Calculated properties

Task: estimate the GGA-PBEsol result for monoclinic FeRu5Sn6 in C2/m.
Answer: V/N 19.1 Å³/atom

Task: estimate the HSE result for a neutral Ni antisite on the Cu site (Ni_Cu) (next to 8 Cu and 2 Ni) in triclinic Cu11LaNi in P-1 (26-atom simulation cell, with respect to the elemental phases) (remark: doubtful: it includes the strain energy of another functional's geometry).
Answer: E_form 0.04 eV